Formula  Symmetry  System  Method  Volume [Å³/atom]
trigonal CdGa₄ON₄  #156  non-spin-polarized  DFT (r2SCAN)  11.9
monoclinic Zn₄ZrTi₃N₈  #8  -  r²SCANh  11.0
BeCr2O4  Pnma  -  r²SCAN+U  9.1
triclinic Ca₂Co₁₁O₂₂  #1  -  r²SCAN+U  11.5
Cu3In9Se14  P1  -  DFT (r2SCAN)  28.3
Na2CaCrRe2B6P12  Cm  -  hybrid DFT (HSE06)  14.1
hexagonal Ir₂Si₃  #194  -  DFT (r2SCAN)  15.2
monoclinic AlTiBO₅  #14  non-spin-polarized  r²SCAN+U  9.1
rhombohedral CaGe₃Se₄  #160  -  B3LYP  28.1
orthorhombic BaGa₂Si₄  #36  -  DFT (r2SCAN)  21.4
monoclinic ZnInAl₂As₃Se  #6  -  hybrid DFT (HSE06)  24.3
monoclinic Ti₂NbWC₄  #10  -  DFT (r2SCAN)  10.4